Compound; Space group; Case; Theory; Density of states within about 0.4 eV of the Fermi energy [states/eV per atom]
Pd4AuSnAs2; Immm; -; rev-vdW-DF2; 0.469
ordered Hf0.5Zr0.5Cr2; F-43m; neutral Hf vacancy, 24-site supercell; MS2; 1.149